the aqueous Si-Si cleavage reaction between HF and the SiH2(SiH3)-SiH3 cluster model of silicon (3 further explicit waters, etchant at 1 mol/L, an alternative to the lowest path found, associative path) was studied in PBE0-D3(BJ)/SMD//B3LYP-D4 (remark: this method missed its lab check), where its Gibbs free energy of activation ΔG‡ at 25 °C for the greatest climb from the reactants or any previously reached minimum equals 109.6 kJ/mol. the aqueous cleavage of the Si-N bond of Si(NH2)F2-NH2 (a cluster model of silicon nitride) by HF (3 further explicit waters, etchant at 1 mol/L, associative path) was studied in ωB97M-V/C-PCM//B3LYP-D4 (remark: this method missed its lab check; ωB97M-V's Si-N barriers are far below those from measured etch rates), where its Gibbs free energy of activation ΔG‡ at 25 °C for the greatest climb from the reactants or any previously reached minimum equals 49.8 kJ/mol and its log10 of the Eyring rate constant per bond (s⁻¹) at 25 °C and 1 M etchant equals 4.1. H3PO4-assisted hydrolysis of the Si–N bond in the silicon nitride cluster model Si(OH)3-NHSiH3 in aqueous solution (3 further explicit waters, etchant at 1 mol/L, associative path) was studied in LC-ωPBE-D3(BJ)/SMD//B3LYP-D4 (remark: this method missed its lab check; ωB97M-V's Si-N barriers are far below those from measured etch rates), where its Gibbs free energy of activation ΔG‡ at 25 °C for the greatest climb from the reactants or any previously reached minimum equals 41.6 kJ/mol and its log10 of the Eyring rate constant per bond (s⁻¹) at 25 °C and 1 M etchant equals 5.5. Within ωB97M-V/SMD//B3LYP-D4, the Si-N bond-breaking step in wet etching of SiCN (modeled by the Si(OH)3-N(CH3)2 cluster) by liquid water (3 further explicit waters, in pure water, associative path) (remark: this method missed its lab check; ωB97M-V's Si-N barriers are far below those from measured etch rates) is found to have a Gibbs free energy of activation ΔG‡ at 25 °C for the greatest climb from the reactants or any previously reached minimum of 49.0 kJ/mol and a base-10 logarithm of the per-bond Eyring rate (s⁻¹) in neat water at 25 °C of 4.2. the wet-etch step in which H3PO4 in water breaks the In-O bond of the In2O3 cluster model In(OH)2(H2O)-OIn(OH)2(H2O) (3 further explicit waters, etchant at 1 mol/L, an alternative to the lowest path found, a path on which the metal first binds the new group) was studied in PBE0-D3(BJ)/SMD//B3LYP-D4 (remark: this method missed its lab check; the metal has fewer neighbors than in many solids, so may react far more easily than its film; the metal may hold too few waters; ωB97M-V's barriers on metals are below measured ones; forms with a further bridge, which can be much lower, were left out), where its Gibbs free energy of activation ΔG‡ at 25 °C for the greatest climb from the reactants or any previously reached minimum equals 37.9 kJ/mol. Si-N hydrolysis of Si(OSiH3)(NH2)2-NHSiH3 (SiON cluster model) by H2O(l) (3 further explicit waters, in pure water, associative path) was studied in r²SCAN-D4/SMD//B3LYP-D4 (remark: this method missed its lab check; ωB97M-V's Si-N barriers are far below those from measured etch rates), where its Gibbs free energy of activation ΔG‡ at 25 °C for the greatest climb from the reactants or any previously reached minimum equals 69.4 kJ/mol and its base-10 logarithm of the per-bond Eyring rate (s⁻¹) in neat water at 25 °C equals 0.6. Within PBE0-D3(BJ)/SMD//B3LYP-D4, the aqueous cleavage of the Si-Si bond of SiH(OH)-SiH2 in the ring SiH(OH)(SiH2)3 (a cluster model of amorphous silicon) by F⁻ (3 further explicit waters, etchant at 1 mol/L, associative path) (remark: this method missed its lab check) is found to have a Gibbs free energy of activation ΔG‡ at 25 °C for the greatest climb from the reactants or any previously reached minimum of 41.8 kJ/mol and a log10 of the Eyring rate constant per bond (s⁻¹) at 25 °C and 1 M etchant of 5.5. Within LC-ωPBE-D3(BJ)/SMD//B3LYP-D4, the aqueous ZrF3-OZr(OH)3 + HF + H3O⁺ reaction (Zr–O cleavage, ZrO2 cluster model) (3 further explicit waters, etchant at 1 mol/L, its parts already together, an alternative to the lowest path found, a path on which the metal first binds the new group) (remark: this method missed its lab check; the metal has fewer neighbors than in many solids, so may react far more easily than its film; the metal may hold too few waters; ωB97M-V's barriers on metals are below measured ones; forms with a further bridge, which can be much lower, were left out) is found to have a Gibbs free energy of activation ΔG‡ at 25 °C for the greatest climb from the reactants or any previously reached minimum of 58.0 kJ/mol. the aqueous cleavage of the Nb-O bond of NbO(OH)2-ONbO(OH)2 (a cluster model of Nb2O5) by OH⁻ (3 further explicit waters, etchant at 1 mol/L, hydrolysis) was studied in ωB97M-V/SMD//B3LYP-D4 (remark: this method missed its lab check; the metal has fewer neighbors than in many solids, so may react far more easily than its film; the metal may hold too few waters; ωB97M-V's barriers on metals are below measured ones; forms with a further bridge, which can be much lower, were left out), where its Gibbs free energy of activation ΔG‡ at 25 °C for the greatest climb from the reactants or any previously reached minimum equals 62.1 kJ/mol and its log10 of the Eyring rate constant per bond (s⁻¹) at 25 °C and 1 M etchant equals 1.9. Within DLPNO-CCSD(T)/CBS//B3LYP-D4 plus ωB97M-V/SMD solvation, the B-N bond-breaking step in wet etching of SiBN (modeled by the B(OH)2-NHSiH3 cluster) by liquid water (3 further explicit waters, in pure water, associative path) (remark: this method missed its lab check) is found to have a Gibbs free energy of activation ΔG‡ at 25 °C for the greatest climb from the reactants or any previously reached minimum of 96.1 kJ/mol and a base-10 logarithm of the per-bond Eyring rate (s⁻¹) in neat water at 25 °C of -4.0. Within ωB97M-V/C-PCM//B3LYP-D4, the aqueous cleavage of the Si-O bond of Si(OH)3-OPO(OH)2 (a cluster model of phosphosilicate glass) by H3PO4 (3 further explicit waters, etchant at 1 mol/L, associative path) (remark: this method missed its lab check) is found to have a Gibbs free energy of activation ΔG‡ at 25 °C for the greatest climb from the reactants or any previously reached minimum of 19.8 kJ/mol and a log10 of the Eyring rate constant per bond (s⁻¹) at 25 °C and 1 M etchant of 9.3. Within ωB97M-V/SMD//B3LYP-D4, the aqueous cleavage of the W-O bond of WO2(OH)-OWO2OH (a cluster model of WO3) by Cl⁻ (3 further explicit waters, etchant at 1 mol/L, a path on which the metal first binds the new group) (remark: this method missed its lab check; the metal has fewer neighbors than in many solids, so may react far more easily than its film; the metal may hold too few waters; ωB97M-V's barriers on metals are below measured ones; forms with a further bridge, which can be much lower, were left out) is found to have a Gibbs free energy of activation ΔG‡ at 25 °C for the greatest climb from the reactants or any previously reached minimum of 43.2 kJ/mol and a log10 of the Eyring rate constant per bond (s⁻¹) at 25 °C and 1 M etchant of 5.2. Within r²SCAN-D4/SMD//B3LYP-D4, HF2⁻-induced Si–Si cleavage of SiH(SiH3)(OH)-SiH3 in water (cluster model for Si) (3 further explicit waters, etchant at 1 mol/L, an alternative to the lowest path found, associative path) (remark: this method missed its lab check) is found to have a Gibbs free energy of activation ΔG‡ at 25 °C for the greatest climb from the reactants or any previously reached minimum of 72.9 kJ/mol. Within ωB97M-V/C-PCM//B3LYP-D4, the aqueous cleavage of the Si-N bond of Si(NH2)2F-NHSiH3 (a cluster model of silicon nitride) by HF2⁻ (3 further explicit waters, etchant at 1 mol/L, a second alternative to the lowest path found, associative path) (remark: this method missed its lab check; ωB97M-V's Si-N barriers are far below those from measured etch rates) is found to have a Gibbs free energy of activation ΔG‡ at 25 °C for the greatest climb from the reactants or any previously reached minimum of 59.8 kJ/mol. the aqueous cleavage of the Sn-O bond of Sn(CH3)(OH)2-OSn(OH)2CH3 (a cluster model of a tin-oxo resist) by two HF (3 further explicit waters, etchant at 1 mol/L, its parts already together, an alternative to the lowest path found, a path on which the metal first binds the new group) was studied in PBE0-D3(BJ)/SMD//B3LYP-D4 (remark: this method missed its lab check; rough, as a constrained structure stands in for a saddle; the metal has fewer neighbors than in many solids, so may react far more easily than its film; the metal may hold too few waters; ωB97M-V's barriers on metals are below measured ones; forms with a further bridge, which can be much lower, were left out), where its Gibbs free energy of activation ΔG‡ at 25 °C for the greatest climb from the reactants or any previously reached minimum equals 32.8 kJ/mol. Within ωB97M-V/SMD//B3LYP-D4, the Ge-Si bond-breaking step in wet etching of SiGe (modeled by the Ge(SiH3)3-SiH3 cluster) by liquid water (3 further explicit waters, in pure water, direct path with no adduct) (remark: this method missed its lab check; ωB97M-V's barriers for Ge and SiGe are far above those from measured etch rates) is found to have a Gibbs free energy of activation ΔG‡ at 25 °C for the greatest climb from the reactants or any previously reached minimum of 210.8 kJ/mol and a base-10 logarithm of the per-bond Eyring rate (s⁻¹) in neat water at 25 °C of -24.1.